## first transition state in the aqueous cleavage of the In-O bond of In(OH)2(H2O)-OZn(OH)(H2O)2 (a cluster model of an oxide of In, Ga, Zn or Sn, such as IGZO or ITO) by F⁻, 3 further explicit waters, etchant at 1 mol/L, a path on which the metal first binds the new group; at this point: In-F forms
B3LYP-D4/C-PCM results
imag. freq. (abs. value): 81 cm⁻¹
incipient In–F bond length: 2.736 Å
bond angle between the attacking and departing groups: 93 deg

## transition state for the abstraction channel leading to Ta(CH$_{3}$O)$_{4}$(HCHO) + CH$_{4}$ in the gas-phase reaction of Ta(CH$_{3}$O)$_{5}$ with CH$_{3}$, doublet reaction channel
ωB97X-D3(BJ) results
unsigned imaginary frequency ν$_{i}$: 1730 cm⁻¹
overall charge on the first reactant's atoms by Hirshfeld (stockholder) partitioning: 0.03 e
spin density summed over the first reactant's atoms: 0.47

## transition state of the gas-phase silylation Ir(Me-amd)(CO)2 + Si2H6 → Ir(SiH3)(CO)2 + SiH3N(C(CH3)(NCH3))(CH3), singlet path, step 1 of 2; Me-amd: N,N'-dimethylacetamidinate
ωB97X-D3(BJ) results
unsigned imaginary frequency ν$_{i}$: 207 cm⁻¹
overall charge on the first reactant's atoms by Hirshfeld (stockholder) partitioning: 0.15 e

## transition state of the gas-phase abstraction MoH2(EtCp)2 + NH2 → MoH(EtCp)2 + NH3, doublet reaction channel
ωB97X-D3(BJ) results
unsigned imaginary frequency ν$_{i}$: 114 cm⁻¹
overall charge on the first reactant's atoms by Hirshfeld (stockholder) partitioning: 0.04 e
spin density summed over the first reactant's atoms: 0.14

## transition state of the aqueous hydrolytic cleavage of V-O in VO(OH)$_{2}$-OVO(OH)$_{2}$ (V$_{2}$O$_{5}$ model cluster), 3 further explicit waters, in pure water, hydrolysis; at this point: V-O breaks
B3LYP-D4/C-PCM results
imag. freq. (abs. value): 56 cm⁻¹

## saddle point for the gas-phase TiBr$_{3}$I + HI → TiBr$_{2}$I$_{2}$ + HBr protonolysis reaction, reaction path with 2S+1 = 1
ωB97X-D3(BJ) results
unsigned imaginary frequency ν$_{i}$: 558 cm⁻¹
overall charge on the first reactant's atoms by Hirshfeld (stockholder) partitioning: -0.07 e

## TS of the addition reaction MoO$_{2}$Br$_{2}$(g) + HBr(g) → MoO(OH)Br$_{3}$(g), reaction path with 2S+1 = 1
ωB97X-D3(BJ) results
unsigned imaginary frequency ν$_{i}$: 987 cm⁻¹
overall charge on the first reactant's atoms by Hirshfeld (stockholder) partitioning: 0.16 e

## saddle point for the gas-phase NiCl$_{2}$ + PH$_{3}$ → Ni(PH$_{2}$)Cl + HCl protonolysis reaction, reaction in the triplet state
ωB97X-D3(BJ) results
unsigned imaginary frequency ν$_{i}$: 617 cm⁻¹
overall charge on the first reactant's atoms by Hirshfeld (stockholder) partitioning: -0.06 e
spin density summed over the first reactant's atoms: 1.84

## transition state of the gas-phase protolysis MoO2(acac)2 + HN(CH3)2 → MoO2(N(CH3)2)(acac) + Hacac, singlet path; Hacac: acetylacetone (enol), acac: acetylacetonate
ωB97X-D3(BJ) results
unsigned imaginary frequency ν$_{i}$: 75 cm⁻¹
overall charge on the first reactant's atoms by Hirshfeld (stockholder) partitioning: -0.03 e

## the transition state of the gas-phase abstraction WF6 + GeH3 → WF5 + GeH3F, doublet path
ωB97X-D3(BJ) results
unsigned imaginary frequency ν$_{i}$: 472 cm⁻¹
internuclear distance R(W–Ge) of the additional bond between the two reactant fragments: 3.82 Å
order of the additional tungsten-germanium bond between the two reacting species from Mayer analysis: 0.20
overall charge on the first reactant's atoms by Hirshfeld (stockholder) partitioning: -0.12 e
spin density summed over the first reactant's atoms: 0.31

## saddle point for the gas-phase Nb(NH$_{2}$)$_{2}$Cl$_{3}$ + NH$_{3}$ → Nb(NH$_{2}$)$_{3}$Cl$_{2}$ + HCl protonolysis reaction, reaction path with 2S+1 = 1
ωB97X-D3(BJ) results
unsigned imaginary frequency ν$_{i}$: 479 cm⁻¹
overall charge on the first reactant's atoms by Hirshfeld (stockholder) partitioning: -0.03 e

## saddle point for the gas-phase AlH(CH$_{3}$)Cl + HCl → AlHCl$_{2}$ + CH$_{4}$ protonolysis reaction, reaction path with 2S+1 = 1
ωB97X-D3(BJ) results
unsigned imaginary frequency ν$_{i}$: 786 cm⁻¹
overall charge on the first reactant's atoms by Hirshfeld (stockholder) partitioning: -0.07 e

## gas-phase silyl-transfer TS leading from the reactants MoO$_{2}$F$_{2}$ and Si$_{2}$Cl$_{6}$ to the products MoO$_{2}$(SiCl$_{3}$)F and SiCl$_{3}$F, reaction path with 2S+1 = 1
ωB97X-D3(BJ) results
unsigned imaginary frequency ν$_{i}$: 90 cm⁻¹
internuclear distance R(Mo–Si) of the additional bond between the two reactant fragments: 2.77 Å
order of the additional molybdenum-silicon bond between the two reacting species from Mayer analysis: 0.30
internuclear distance R(Mo–Cl) of the additional bond between the two reactant fragments: 2.79 Å
order of the additional molybdenum-chlorine bond between the two reacting species from Mayer analysis: 0.31
overall charge on the first reactant's atoms by Hirshfeld (stockholder) partitioning: -0.08 e

## saddle point for the gas-phase MoHCl$_{4}$ + H$_{2}$ → MoH$_{2}$Cl$_{3}$ + HCl protonolysis reaction, doublet reaction channel
ωB97X-D3(BJ) results
unsigned imaginary frequency ν$_{i}$: 785 cm⁻¹
internuclear distance R(Mo–H) of the additional bond between the two reactant fragments: 1.92 Å
order of the additional molybdenum-hydrogen bond between the two reacting species from Mayer analysis: 0.24
overall charge on the first reactant's atoms by Hirshfeld (stockholder) partitioning: -0.07 e
spin density summed over the first reactant's atoms: 0.99

## WH$_{2}$F$_{4}$ + AlH$_{3}$ → WH$_{3}$F$_{3}$ + AlH$_{2}$F ligand-exchange transition state in the gas phase, reaction path with 2S+1 = 1
ωB97X-D3(BJ) results
unsigned imaginary frequency ν$_{i}$: 352 cm⁻¹
internuclear distance R(W–Al) of the additional bond between the two reactant fragments: 2.76 Å
order of the additional tungsten-aluminum bond between the two reacting species from Mayer analysis: 0.25
internuclear distance R(W–H) of the additional bond between the two reactant fragments: 2.61 Å
order of the additional tungsten-hydrogen bond between the two reacting species from Mayer analysis: 0.12
overall charge on the first reactant's atoms by Hirshfeld (stockholder) partitioning: -0.10 e

## SiH(CH$_{3}$)$_{3}$ + SiCl(CH$_{3}$)$_{3}$ → SiHCl(CH$_{3}$)$_{2}$ + Si(CH$_{3}$)$_{4}$ ligand-exchange transition state in the gas phase, step 1 of 2 on the singlet surface
ωB97X-D3(BJ) results
unsigned imaginary frequency ν$_{i}$: 185 cm⁻¹
internuclear distance R(H–Si) of the additional bond between the two reactant fragments: 1.91 Å
order of the additional hydrogen-silicon bond between the two reacting species from Mayer analysis: 0.17
internuclear distance R(H–Cl) of the additional bond between the two reactant fragments: 1.99 Å
order of the additional hydrogen-chlorine bond between the two reacting species from Mayer analysis: 0.19
overall charge on the first reactant's atoms by Hirshfeld (stockholder) partitioning: 0.16 e

## transition state of the gas-phase protolysis MoO2I2 + (CH3)2NNH2 → MoO2(CH3N(CH3)NH)I + HI, reaction path with 2S+1 = 1
ωB97X-D3(BJ) results
unsigned imaginary frequency ν$_{i}$: 35 cm⁻¹
overall charge on the first reactant's atoms by Hirshfeld (stockholder) partitioning: -0.46 e

## transition state of the gas-phase reaction Hf(CH3O)3Cp + SiH(OSiH3)3 → Hf(Si(OSiH3)3)(CH3O)3 + CpH, singlet path; second reactant: a molecular model of a hydride; surface modeled: silica
ωB97X-D3(BJ) results
remark: another of the model's groups binds in the highest saddle, which may lie too low
unsigned imaginary frequency ν$_{i}$: 56 cm⁻¹
internuclear distance R(Hf–Si) of the additional bond between the two reactant fragments: 3.38 Å
order of the additional hafnium-silicon bond between the two reacting species from Mayer analysis: 0.13
internuclear distance R(Hf–H) of the additional bond between the two reactant fragments: 2.34 Å
order of the additional hafnium-hydrogen bond between the two reacting species from Mayer analysis: 0.17
overall charge on the first reactant's atoms by Hirshfeld (stockholder) partitioning: 0.25 e

## the transition state of the gas-phase ligand exchange HfCl4 + In(CH3)3 → Hf(CH3)Cl3 + In(CH3)2Cl, singlet path, step 2 of 2
ωB97X-D3(BJ) results
unsigned imaginary frequency ν$_{i}$: 61 cm⁻¹
overall charge on the first reactant's atoms by Hirshfeld (stockholder) partitioning: -0.22 e

## first transition state in the aqueous cleavage of the Hf-N bond of Hf(OH)3-NH2 (a cluster model of the oxidised surface of a nitride of Hf) by H2O2 (keeping its O-O bond), 3 further explicit waters, etchant at 1 mol/L, a path on which the metal first binds the new group; at this point: Hf-O forms
B3LYP-D4/C-PCM results
imag. freq. (abs. value): 84 cm⁻¹
incipient Hf–O bond length: 2.994 Å
bond angle between the attacking and departing groups: 136 deg

## SiH$_{2}$ICH$_{2}$CH$_{3}$ + Zn(C$_{2}$H$_{5}$)$_{2}$ → SiH$_{2}$(CH$_{2}$CH$_{3}$)$_{2}$ + Zn(C$_{2}$H$_{5}$)I ligand-exchange transition state in the gas phase, reaction path with 2S+1 = 1
ωB97X-D3(BJ) results
unsigned imaginary frequency ν$_{i}$: 253 cm⁻¹
internuclear distance R(Si–Zn) of the additional bond between the two reactant fragments: 2.56 Å
order of the additional silicon-zinc bond between the two reacting species from Mayer analysis: 0.25
internuclear distance R(H–Zn) of the additional bond between the two reactant fragments: 2.18 Å
order of the additional hydrogen-zinc bond between the two reacting species from Mayer analysis: 0.12
overall charge on the first reactant's atoms by Hirshfeld (stockholder) partitioning: -0.06 e

## transition state of the gas-phase ligand exchange Sb(N(CH3)2)3 + Al(CH3)3 → Sb(N(CH3)2)2(CH3) + Al(N(CH3)2)(CH3)2, reaction path with 2S+1 = 1
ωB97X-D3(BJ) results
unsigned imaginary frequency ν$_{i}$: 145 cm⁻¹
overall charge on the first reactant's atoms by Hirshfeld (stockholder) partitioning: 0.20 e

## first transition state for Mo–O bond cleavage in MoO$_{2}$(OH)-OMoO$_{2}$OH (MoO$_{3}$ cluster model) by HCl in water, 3 further explicit waters, etchant at 1 mol/L, its parts already together, a path on which the metal first binds the new group; at this point: Mo-Cl forms
B3LYP-D4/C-PCM results
imag. freq. (abs. value): 137 cm⁻¹